bare Rh(111) surface, surface Rh atom (bonded to 9 Rh, and to Si of the adsorbate; 0.1 Å above the adsorbate-free surface's top heavy atom; one of 2 alike) beside reacted SiH2I2 (split into SiH (on Rh), H (on Rh) and 2 × I (on Rh)), coverage 1.01 per nm²
functional: PBEsol ΔSCF on r2SCAN+rVV10 geometries
remark: its lab check passed, but had no case like this; other products may be lower
binding energy E_b of the rhodium 3d5/2 level with respect to the Fermi energy after calibration to one experimental line: 306.79 eV
Rh 3d5/2 core-level shift with respect to the substrate line: -0.43 eV